First-principles data

TiSiC2 (R3m), with the lattice vectors of ZrSiC2; DFT (r2SCAN); lowest optical phonon at the zone centre (negative if imaginary) 189.4 cm⁻¹; mean electronic relative permittivity 11.86; long-wavelength refractive index (mean over directions) 3.445
hexagonal diamond Si (P6_3/mmc), (0001)-plane biaxial strain: -1.5%; MACE-MPA-0 (machine-learned potential); lowest optical phonon at the zone centre (negative if imaginary) 132.8 cm⁻¹
Ta4GeAlC2 (P-6m2); SevenNet-l3i5 (machine-learned potential); lowest optical phonon at the zone centre (negative if imaginary) 49.73 cm⁻¹
MgSc2HfO6 (Imm2); SevenNet-l3i5+D3(BJ) (machine-learned potential); lowest optical phonon at the zone centre (negative if imaginary) -145.7 cm⁻¹